Cu<sub>2</sub>CdSnO<sub>4</sub> (P-3m1), biaxially strained by +1.6% in the (11-20) plane
functional: GGA-PBE
remark: doubtful: the average over energy may be far from the value at the Fermi level itself, and can even change the other way
near-Fermi-level density of states (DOS, window half-width ≈ 0.2 eV): 0.626 states/eV per atom

Ti6MgAlC2 (P4/mmm)
functional: PW91
near-Fermi-level density of states (DOS, window half-width ≈ 0.2 eV): 0.581 states/eV per atom

Ag<sub>2</sub>PdAl (P3m1), pressure: 2.5 GPa
functional: SCAN
near-Fermi-level density of states (DOS, window half-width ≈ 0.2 eV): 0.307 states/eV per atom

AsTe (Fm-3m)
functional: GGA-PBE
near-Fermi-level density of states (DOS, window half-width ≈ 0.2 eV): 0.519 states/eV per atom
average electron speed at the Fermi level: 15.11 10⁵ m/s

Al<sub>2</sub>Se<sub>2</sub>Te (R3m), lattice fixed to that of Ga<sub>2</sub>Se<sub>2</sub>Te
functional: DFT-LDA
near-Fermi-level density of states (DOS, window half-width ≈ 0.2 eV): 0.208 states/eV per atom

La2CoCuSb4 (P-4m2)
functional: GGA-PBE
near-Fermi-level density of states (DOS, window half-width ≈ 0.2 eV): 0.695 states/eV per atom
spin polarization near the Fermi level: -36.41 %
largest local magnetic moment (spin contribution): 1.013 Bohr magnetons

WRu (P4/mmm)
functional: GGA-PBEsol
near-Fermi-level density of states (DOS, window half-width ≈ 0.2 eV): 0.987 states/eV per atom
average electron speed at the Fermi level: 5.993 10⁵ m/s

NiAl (P63/mmc)
functional: MS2
near-Fermi-level density of states (DOS, window half-width ≈ 0.2 eV): 0.327 states/eV per atom